(100) silicon substrate, originally bare with buckled dimers in a p(2×2) pattern, that has taken up 8.5 × 10¹⁴ Cl atoms cm⁻², recoil ejection of SiCl3 from the surface, 3.378 eV center-of-mass recoil of SiCl3 along the outward normal, with its Si atom 1.35 Å below the highest atom and 1 Si-Si bond to the substrate, cell area 1.18 nm², T = 0 K, one trajectory; r²SCAN molecular dynamics (remark: may be off, as the trajectory didn't conserve energy well); z(23.68 fs) − z(0) for SiCl3: 0.5 Å; z(51.5 fs) − z(0) for SiCl3: 1.01 Å; z(87.27 fs) − z(0) for SiCl3: 1.51 Å; z(158.82 fs) − z(0) for SiCl3: 2.01 Å; z(425.12 fs) − z(0) for SiCl3: 2.51 Å